Calculated properties

crystal	space group	case	functional	calculated band gap [eV]
RhCo intermetallic	-	(110) slab, approx. thickness: 9 Å, orientation: {100} (parent cubic basis), substitution: Al for outermost Co	r²SCAN	0.00
YBiSe (yttrium bismuth selenide)	P4/nmm, tetragonal	-	r²SCAN	0.00
NbV2C2 (niobium vanadium carbide)	R-3m, rhombohedral	(11-20) slab, 6.0 Å slab	r²SCAN	0.00
TiRh2 intermetallic	Pnma, orthorhombic	(001) slab, 15.6 Å slab	HSE12s	0.00